First-principles data

ZnRh₃W₂ [P4/mmm] by LDA → atomic volume 13.8 Å³ per atom
MgCaS₂O₈ [R3̄] by PET-MAD-S 1.6+D3(BJ) (machine-learned potential) → compression modulus 78 GPa